Simulation summary

MgScSi2 (#123), with the lattice vectors of MgScGe2 by HISS => frequency of the lowest Γ-point optical mode (negative values denote imaginary frequencies) 135.0 cm-1
ZrPdTe4 (#164) by PET-OMat-S (machine-learned potential) => frequency of the lowest Γ-point optical mode (negative values denote imaginary frequencies) 19.01 cm-1
YScCu4 (C2/m) by PET-OMat-S (machine-learned potential) => frequency of the lowest Γ-point optical mode (negative values denote imaginary frequencies) 88.01 cm-1
CsRb2Ir3S6 (Cm) by MACE-MPA-0 (machine-learned potential) => frequency of the lowest Γ-point optical mode (negative values denote imaginary frequencies) 58.81 cm-1
Ba2HfZrO6 (#225), (001)-plane biaxial strain: -3%, cell clamped out of plane by PBEsol => frequency of the lowest Γ-point optical mode (negative values denote imaginary frequencies) -129.2 cm-1
ZnTl2Se4 (I-42m) by PBEsol => frequency of the lowest Γ-point optical mode (negative values denote imaginary frequencies) 45.22 cm-1
PtAu2 (C2/m), +1.2% uniaxial strain along [100] by r2SCAN => frequency of the lowest Γ-point optical mode (negative values denote imaginary frequencies) 71.91 cm-1
Nb5Cr (#65) by PBEsol => frequency of the lowest Γ-point optical mode (negative values denote imaginary frequencies) 125.4 cm-1
Zr2TaNbO8F2 (#3), ε_biax = +0.75% in the (001) plane by HSE06 => frequency of the lowest Γ-point optical mode (negative values denote imaginary frequencies) 101.1 cm-1
CsNa2Sc3Se6 (#8) by PBEsol => frequency of the lowest Γ-point optical mode (negative values denote imaginary frequencies) 65.72 cm-1, average ε_∞ 7.196, directionally averaged long-wavelength refractive index 2.683
NbVW2 (#123) by r2SCAN => frequency of the lowest Γ-point optical mode (negative values denote imaginary frequencies) 107.5 cm-1, ab-plane electron-phonon resistivity at 300 K 6.926 μΩ cm, ρ_ph(300 K) along c 7.558 μΩ cm, λ_e-ph 0.402, mean free path l_e of conduction electrons at 300 K 10.21 nm
Sr2SnSe3 (P-3m1) by PBEsol => frequency of the lowest Γ-point optical mode (negative values denote imaginary frequencies) 50.12 cm-1